* RbEuSiS4 (P212121): r2SCAN+rVV10 rubidium phonon band centre 66 cm^-1, europium phonon band centre 97 cm^-1, silicon phonon band centre 384 cm^-1, sulfur phonon band centre 230 cm^-1